DFT results

defect complex V_O + 2 H near the heterointerface of an amorphous Al2O3 film on amorphous InGaZnO4 (6.4 Å into the a-InGaZnO4 from interface 1) was studied in HISS (remark: one site in one model; shallow levels aren't counted; the passivant doesn't stay bonded at the defect; includes a wider rearrangement of the stack; its depth differs with its charge), where its stable charge state q at EF = EV (amorphous InGaZnO4) equals 4 e and its stable charge state with the Fermi level at the conduction band minimum of a-InGaZnO4 equals 2 e.